Calculated properties

LDA run on monoclinic SrAu2Se2 (C2/c) finished: mean electron mass = 0.24 electron masses
HSE12 run on α-TeO2 (P41212) finished: onset of strong absorption (10 per μm) = 4.798 eV, reflectance at 589 nm = 14.27 %, refractive index at 589 nm = 2.214, extinction coefficient at 589 nm = 0.000, refractive index at 193 nm = 2.267, extinction coefficient at 193 nm = 1.480 [expt.: refractive index 2.35]
PBEsol run on rhombohedral KSmO2 (R-3m) finished: density of states within about 0.2 eV of the Fermi level = 1.584 states/eV per atom, mean Fermi velocity = 0.528 10⁵ m/s, spin polarisation near the Fermi level = 100 %, largest spin moment on one atom = 5.032 μB
rev-vdW-DF2 run on orthorhombic AuAsS (Pca21), (001) biaxial strain, ε = +1.5% finished: volume = 22 Å³ per atom
r²SCAN run on triclinic Li2HgSiS3Se (P1) finished: volume = 22 Å³ per atom
PBEsol+U run on rhombohedral YNi2TaO6 (R3), using the ScNi2TaO6 cell parameters finished: largest spin moment on one atom = 1.752 μB
PBEsol+D3 run on monoclinic Ga4TeSe3 (Cm) (remark: doubtful: it includes the strain energy of another functional's geometry) finished: energy of formation = -0.5 eV per atom
PBEsol run on trigonal BaYCu2Sn2 (P-3m1) finished: density of states within about 0.2 eV of the Fermi level = 0.449 states/eV per atom
r²SCAN run on Hf5ZrMnMg5 (Imm2), on the lattice of Hf5ZrMnZn5 finished: mean distance to the nearest neighbour = 2.742 Å, mean distance from the Mg site to its 14 nearest neighbours = 3.028 Å
rev-vdW-DF2 run on Sr4Se3 (R-3m) (remark: without LO-TO splitting) finished: top optical phonon = 183 cm⁻¹
r²SCAN run on orthorhombic MnFe3Pd3Ni (Pmm2) finished: density of states within about 0.2 eV of the Fermi level = 0.606 states/eV per atom, spin polarisation near the Fermi level = -56.43 %, largest spin moment on one atom = 3.892 μB
PBEsol+D3(BJ) run on trigonal In2GaAlP4 (P3m1) finished: calculated smallest direct gap = 0.778 eV